DFT results

We ran transition-state theory on HSE06-D3(BJ)//r2SCAN+rVV10 with a CCSD(T) cluster correction on the etch step (*Si)3Si• + CH3F(g) → (*Si)3SiF + CH3(g) (the dangling bond taking F from CH3F) on Si(111), with one H on each top Si atom (1.15 nm² cell) (remark: this method missed its lab check on barriers; semilocal DFT tends to lower or remove radicals' barriers) and found that its log10 of the rate of crossing the barrier in s⁻¹ (from the gas at 1 Torr, per free site, 25 °C) is -12.1, its log10 of the rate of crossing the barrier in s⁻¹ (from the gas at 1 Torr, per free site, 250 °C) is -5.0, its log10 of the rate of crossing the barrier in s⁻¹ (from the gas at 1 Torr, per free site, 600 °C) is -0.9 and its log10 of the rate constant of crossing the barrier in s⁻¹ (from the adsorbed state, 25 °C) is -4.8.
We ran ωB97M-V//ωB97X-D3(BJ) on the gas-phase dissociative ionization e⁻ + Mo(C4H6)(CO)2 → Mo(CO)2⁺ + 1,3-C4H6 + 2 e⁻ (ligand: butadiene) (remark: not checked against measurements; far from the other functionals) and found that its thermochemical threshold energy at 0 K is 9.59 eV.
When H interstitial in amorphous Ga-Zn-O (Ga:Zn = 1:5) (150-atom cell, configuration 2) is calculated with HISS + transition-state theory with r2SCAN prefactors (remark: a learned potential made the glass; the activation energy is too high, to judge by measurements), the log10 of the defect's diffusivity in cm²/s (charge +1, at 100 °C) is -19.7, the log10 of the defect's diffusivity in cm²/s (charge +1, at 200 °C) is -15.8, the log10 of the defect's diffusivity in cm²/s (charge +1, at 300 °C) is -13.3 and the log10 of the defect's diffusivity in cm²/s (charge +1, at 400 °C) is -11.5.
We ran rev-vdW-DF2 on SiF2N(CH3)2* → SiFN(CH3)2* + F* on the Si-terminated C54-TiSi2(111) surface (remark: not checked against measurements) and found that its reaction energy (each species adsorbed separately) is 0.81 eV.
We ran TASK on r2SCAN geometries on 4H-SiC:In (P63mc, [In] = 1.0×10²¹ cm⁻³, 2.08% of C sites) (periodic supercell, dopant charge state q = 0, h site next to 4 Si, undoped r2SCAN cell parameters, site point group 3m, SOC not included) (remark: not checked against measurements; another form is close in energy, and other methods may prefer it) and found that its dopant scattering potential for holes (rms matrix element times cell volume, between states 0.68 Å⁻¹ apart and 0.26 eV from the band edge) is 47 eV Å³.
We ran RPBE//rev-vdW-DF2 on ScCl3 + Al → ScCl2 + AlCl (all species adsorbed on Al/Sc-terminated Al3Sc(111)) and found that its activation barrier from the separately adsorbed reactants is 0.73 eV.
When an unsupported 6-cation-layer Hf0.5Zr0.5O2 (001) slab cleaved from the monoclinic P21/c phase (Hf and Zr planes interleaved one by one, -3% applied biaxial strain, both faces bare) is calculated with r2SCAN+rVV10 (remark: not checked against measurements), the surface energy (mean of both faces, relative to the equally strained crystal) is 1.76 J/m2, the energy relative to the bulk monoclinic (P21/c) phase without strain is 545.7 meV per cation, the energy of the equally strained crystal that it was cut from relative to the bulk monoclinic (P21/c) phase without strain is 87.1 meV per cation and the magnitude of the difference between its faces' vacuum levels is 0.11 eV.
We ran r2SCAN+rVV10 on N-doped monoclinic HfO2 (P21/c) with N on 3.12% of anion sites and charge-compensating vacancies on 1.56% of O sites (lattice-matched to the (001) plane of the polar phase at +2% biaxial strain, in its own lowest-energy orientation, Hf32O61N2 supercell) (remark: not checked against measurements) and found that its calculated band gap (counting any defect levels) is 3.96 eV.
When HCl on unpassivated AlN(10-10) (coverage 1.08 per nm², reacted: split into Cl (on Al) and H (on N), 1 Cl-H bond opened) is calculated with rev-vdW-DF2//r2SCAN+rVV10 (remark: not checked against measurements), the reactive adsorption energy from the gas (negative if exothermic) is -3.24 eV.
We ran RPBE on W (space group Im-3m) (tensile loading in the [110] direction, uniaxial stress state) (remark: past the first instability in r2SCAN) and found that its true tensile stress (at 22.5% tensile strain) is 46.7 GPa, its true tensile stress (at 25% tensile strain) is 47.6 GPa, its true tensile stress (at 27.5% tensile strain) is 48.0 GPa, its true tensile stress (at 30% tensile strain) is 47.9 GPa, its true tensile stress (at 32.5% tensile strain) is 47.3 GPa and its true tensile stress (at 35% tensile strain) is 46.2 GPa.
When a surface Mo atom (bonded to 10 Mo, and to 2 C and Mo of the adsorbate; 0.2 Å above the adsorbate-free surface's top heavy atom; one of 2 alike) beside intact adsorbed Mo(C6H6)2 on pristine molybdenum (110) substrate (areal coverage of 0.89 per square nanometer) is calculated with RPBE ΔSCF on r2SCAN+rVV10 geometries (remark: its lab check passed, but had no case like this; partly dissociated, with a bond stretched by over 18%; at best metastable, as a reacted form is lower), the core-level Mo 3d5/2 binding energy (from the Fermi level, calibrated to one measured line) is 227.84 eV and the core-level Mo 3d5/2 binding-energy shift (relative to the substrate's own line) is -0.06 eV.
We ran r2SCAN+rVV10 on a vacuum-separated HfO2 (211) slab containing 3 cation planes and constructed from the antipolar orthorhombic structure (space group Pbca) (indices defined for lattice constants 10.0, 5.2, 5.0 Å, nothing adsorbed) (remark: not checked against measurements) and found that its mean cation Bader charge in cation layer 1 (counted from the surface, mean of both faces) is 2.63 e and its mean cation Bader charge in cation layer 2 (counted from the surface, mean of both faces) is 2.66 e.
We ran r2SCAN+rVV10 on m-Hf0.5Zr0.5O2 (P21/c) (in-plane cell vectors of the polar phase's (111) plane scaled by 0% biaxial strain, own orientation of lowest energy, one special quasi-random Hf16Zr16O64 cell) (remark: the monoclinic phase is strongly distorted) and found that its volume per cation site is 35.29 Å³ and its mean in-plane stress (positive if tensile) is 3.1 GPa.
We ran DFT (r2SCAN) on H_i in an m-HfO2(010) stack with Mo(110) electrodes on both sides (1.2 angstrom from the electrode's outer atomic plane at interface no. 1, 9.4×10¹³ per square centimetre) (remark: one site in one model) and found that its number of Bader electrons that the electrode gains from the defect is -0.39, its length of the H atom's shortest bond, to Mo is 1.87 Å and its Bader charge of the H atom is -0.55 e.
When a nitrogen-on-gallium antisite defect (N_Ga) in GaN (charge +1, spin 1/2, about C3v symmetry, nucleus: Ga with 4 N at 1.87 to 1.96 Å, 3.51 Å from the atom with the most spin, mean of 3 alike) is calculated with DD-PBE0 on HSE06 geometries (remark: the isotropic part lacks core polarization), the isotropic ⁶⁹Ga hyperfine coupling a is -26.4 MHz and the axial ⁶⁹Ga hyperfine coupling b (A∥ = a + 2b) is -0.91 MHz.
We ran transition-state theory with Eckart tunneling on ωB97M-V//ωB97X-D3(BJ) on the gas-phase abstraction Ni(tmeda)Cl2 + H → Ni(tmeda)Cl + HCl (tmeda: tetramethylethylenediamine) (remark: not checked against measurements; in ωB97M-V at 300 °C it's limited by collisions, so only an upper bound; overstated, as the saddle lies below the reactants) and found that its log10 of the rate constant in cm³ molecule⁻¹ s⁻¹ (100 °C, high-pressure limit) is -8.7, its log10 of the rate constant in cm³ molecule⁻¹ s⁻¹ (200 °C, high-pressure limit) is -8.6, its log10 of the rate constant in cm³ molecule⁻¹ s⁻¹ (300 °C, high-pressure limit) is -8.6 and its log10 of the rate constant in cm³ molecule⁻¹ s⁻¹ (400 °C, high-pressure limit) is -8.5.